Calculated properties

When Al4 Pd1 Pt1 Y2 (Amm2, No. 38) is calculated with r²SCAN, the bare Drude plasma energy is 3.90 eV, the minimum principal-axis bare plasma energy ħω_p,min is 2.85 eV, the lowest volume plasmon energy E_p is 15.25 eV, the plasmonic quality factor −ε_1/ε_2 at 633 nm is 0.15, the solar absorptivity of the opaque material is 44 % and the T_vis of a 10 nm film is 25 %.